According to WC, the point defect Se_As (site 2 of 3) in ordered AlP0.25As0.75 (No. 156) (1 out of 12) (remark: doubtful: it includes the strain energy of another functional's geometry) has a substitution energy of 0.44 eV. At the DFT-PBEsol level, CdZn4S2Se3 (R3m) shows a hole mass (harmonic mean over directions) of 0.255 m_e, a shear modulus (Hill average) of 26.54 GPa, a Young's modulus (Hill average) of 70.24 GPa, an elastic constant C11 of 107.2 GPa and an elastic constant C12 of 47.08 GPa. According to hybrid DFT (HSE06), the (11-20) face of Ca2SnTe3 (No. 164) (6.7 Å thin film) has a mean distance to the nearest neighbour of 3.110 Å, a distance between the film's outermost nuclei of 4.538 Å and a shortest distance between two atoms of 3.016 Å. At the r2SCAN+rVV10 level, the (100) face of BaCaPt (No. 129) (11.8 Å thin film) shows a density of states within about 0.2 eV of the Fermi level of 0.537 states/eV per atom. At the MACE-MPA-0 (machine-learned potential) level, ZrIrCuGa (F-43m) shows a volume of 15.9 Å³ per atom. According to DFT-PBEsol, Cu2PbS2Se (No. 8) has a density of states within about 0.4 eV of the Fermi level of 0.592 states/eV per atom. At the DFT (r2SCAN) level, TaNbW2S8 (P-6m2) shows a density of states within about 0.4 eV of the Fermi level of 0.345 states/eV per atom. At the r2SCAN+rVV10 level, the (001) face of CoPt2 (No. 141) (22.9 Å thin film) shows a magnetic moment of 0.94 μB per atom. At the HISS level, the neutral point defect V_Hf (site 2 of 3) in Hf3Ta2NbN6 (No. 156) (periodic cell with 48 atoms) shows a density of states within about 0.4 eV of the Fermi level of 0.212 states/eV per atom. According to DFT (LDA), anti-CdI2-type Ti2O (P-3m1) has a density of states within about 0.4 eV of the Fermi level of 0.434 states/eV per atom. According to DFT (r2SCAN), the (001) face of RbSrCl3 (No. 62) (11.4 Å thin film) has an electron affinity of 1.72 eV. According to DFT (r2SCAN), SrScSn (No. 129) has a lattice constant a of 4.789 Å, a lattice constant c of 8.265 Å, a density of 4.402 g/cm³, a mean distance to the nearest neighbour of 3.193 Å and a shortest distance between two atoms of 3.021 Å. At the HLE17 level, Fe3PtNi4 (No. 2) shows a magnetic moment of 1.42 μB per atom. At the DFT (r2SCAN) level, a slab model of the (010) surface of Ca2PdAu (around 9 Å in thickness, indices relative to the ordered structure's axes) (remark: doubtful) shows a density of states within about 0.2 eV of the Fermi level of 0.477 states/eV per atom. According to DFT-PBEsol, TiRu6Al5 (Cmmm) (remark: without LO-TO splitting) has a highest zone-center phonon of 351 cm⁻¹. According to DFT (r2SCAN), the (110) face of Pt3Ni7 (No. 12) (14.0 Å thin film) has a surface energy of 2.35 J/m². According to DFT (LDA), the (101) surface of Sc5AuCu4 (P4/mmm) (12.7 Å film) has a density of states within about 0.2 eV of the Fermi level of 0.848 states/eV per atom. At the r2SCAN+SOC level, the (100) face of TiPtSi2 (No. 31) (10.0 Å thin film) shows a work function of 4.37 eV. At the OFR2 level, the (110) face of GaAlNAs (No. 31) (12.6 Å thin film) shows an ionization energy of 5.39 eV. At the hybrid DFT (HSE06) level, the (010) face of K2AuCoO4 (No. 38) (4.4 Å thin film) shows a largest spin moment on one atom of 1.735 μB. According to DFT (r2SCAN), NdRu2Ge2 (No. 139) has a formation energy of -0.73 eV per atom. At the DFT-PBEsol level, Cs2H4AsPO8 (No. 5) shows an electron effective mass of 0.60 electron masses. At the hybrid DFT (HSE06) level, PbGeGa2F10 (No. 5) shows an electron effective mass of 0.60 electron masses. At the N12-SX level, the point defect Cu_Pd in SrPdPt2O6 (No. 65) (1 out of 4) shows a calculated widest gap near the Fermi level of 1.769 eV, a calculated gap between filled and empty levels of 1.769 eV, a net spin moment of the cell of 0.997 μB and a largest spin moment on one atom of 0.701 μB. At the DFT (LDA) level, the (11-20) surface of CuSiAsS (R3m) (7.5 Å film) shows an electron affinity of 4.90 eV. According to vdW-DF3-opt1, Sb substituting for Si in Mg2SnSiN4 (I-4) (under -1.5% of biaxial strain in the (001) plane, 1 in 4) has a substitution energy of 5.47 eV. At the HSE12s level, the neutral point defect V_Pd (next to 12 Pd) in FePd7 (No. 225) (periodic cell with 32 atoms) shows a density of states within about 0.4 eV of the Fermi level of 0.442 states/eV per atom, a spin polarisation near the Fermi level of -63.08 %, a net spin moment of the cell of 24.37 μB and a largest spin moment on one atom of 4.014 μB. According to AM05, the point defect Au_Cu in Sr2Cu2Zn (No. 12) (1 out of 14) (remark: doubtful: it includes the strain energy of another functional's geometry) has a substitution energy of -1.35 eV. At the DFT-PBEsol level, Cu2HfS3 (No. 11) shows a volume of 18.3 Å³ per atom. At the PET-OMat-S (machine-learned potential) level, Ba2NiPd3P8 (No. 115) shows a formation energy of -0.66 eV per atom. According to PET-MAD-S 1.6 (machine-learned potential), a neutral H interstitial in Ta4Ru5Zn (P4/mmm) (40-atom cell, from the pure elements) has a formation energy of 0.49 eV. According to DFT (r2SCAN), the (010) face of Sr2CoReO6 (No. 14) (5.5 Å thin film) (remark: not the ground state) has a largest spin moment on one atom of 2.359 μB.